Simulation summary

Q: What does r2SCAN+rVV10 give for HfCl$_{4}$ on the bare Si(111) (2×2) adatom–rest-atom surface (not dissociated, surface concentration 0.65E14 cm-2) (remark: partly dissociated, with a bond stretched by over 18%; at best metastable, as a reacted form is lower in r2SCAN+rVV10)?
A: The shortest Hf-Si bond length between adsorbate and surface is 2.73 Å, the shortest Cl-Si bond length between adsorbate and surface is 2.25 Å and the largest Hf-Cl bond length change, adsorbed minus free molecule is 0.419 Å.

Task: estimate the rev-vdW-DF2 result for Hf(N(CH3)2)2Cp adsorbed on Si-terminated HfSi(210) (axes b < c < a).
Answer: minimum adsorbate–surface Hf–Si distance 2.74 Å, shortest bond between an Hf atom of the adsorbate and an Hf atom of the surface 3.42 Å, minimum adsorbate–surface N–Hf distance 2.27 Å, largest Hf-N bond length inside the adsorbate 2.31 Å, largest C-N bond length inside the adsorbate 1.49 Å and largest Hf-C bond length inside the adsorbate 2.74 Å